Calculated properties

Within HSE, KYbZnTa2N5 in Cc is found to have a heat of formation of -0.88 eV per atom.
brannerite-type magnesium metavanadate in C2/m was studied in r²SCAN, where its K0 equals 59 GPa.
Within r²SCAN, TiW2Ni in Pmmm is found to have a net spin moment of 0.00 μB per atom.
MnCo2Ir in P4mm was studied in r²SCAN, where its volume equals 12.4 A^3/atom.
Within r2SCAN+rVV10, ordered CuTe0.2S0.8 in R-3m is found to have a heat of formation of -0.23 eV per atom.
Within r2SCANh, ordered FrNdMg0.5Cd0.5Po3 in Amm2 (remark: 4f levels left out) is found to have a calculated Eg^dir of 2.03 eV and a calculated SOC-corrected band gap of 1.33 eV.
Within GGA-PBEsol, PdIn in P2_13 is found to have a density ρ of 10.49 g/cm^3, an E_hull (compound itself excluded from the hull) of -11 meV atom⁻¹ and an electronic DOS g(EF) of 0.33 per eV per atom.
Within r²SCAN, Ba3P2F4 in C222_1 is found to have a density ρ of 4.34 g/cm^3, an E_hull (compound itself excluded from the hull) of 21 meV atom⁻¹ and a cohesive energy of 4.92 eV per atom.
A (1 1 3) slab of TiFe4Si3 in P4/mmm (non-spin-polarized) was studied in r²SCAN, where its specific surface energy equals 2.87 J m⁻².
Within r²SCAN, MoFeC in Fdd2 is found to have a calculated bandgap energy of 0.00 eV.
Within r2SCAN+rVV10, InGeSb in C2/m is found to have a G-modulus of 22 GPa and a tensile modulus of 55 GPa.
Ni3SnTe4 in R3m was studied in r2SCAN+rVV10, where its density ρ equals 7.74 g/cm^3, its E_hull (compound itself excluded from the hull) equals -2 meV atom⁻¹, its cohesive energy equals 3.80 eV per atom and its electronic DOS g(EF) equals 0.44 per eV per atom.